Simulation summary

Task: estimate the DFT (r2SCAN) result for an O atom (bonded to 1 In, 1 Ga and 2 Zn; 2.64 Å from the defect) at an O vacancy with one H 3.6 Å away (charge -1; as H on metal; the missing O was bonded to 3 In; the metals nearest to the vacant site are Ga at 1.7 Å, In at 1.7 Å, In at 2.3 Å, In at 3.1 Å and In at 3.1 Å) in amorphous In-Ga-Zn oxide (In:Ga:Zn = 3:1:1) (remark: such values missed their lab check; a learned potential made the glass; it may ionize in a larger cell; metals trap two of the electrons, and in HSE06 such forms are almost never as stable as charge +1).
Answer: ¹⁷O quadrupole coupling constant (C_Q) 2.66 MHz and asymmetry η_Q of the quadrupole coupling tensor 0.30

Task: estimate the r²SCAN with semicore states result for an O atom (bonded to 2 In and 1 Ga at 1.99 to 2.08 Å) in a-In–Ga–Zn–O with cation ratio In:Ga:Zn = 10:1:1 (quenched, defect-free, sample ID 7) (remark: such values missed their lab check; a learned potential made the glass).
Answer: ¹⁷O quadrupole coupling constant (C_Q) 2.92 MHz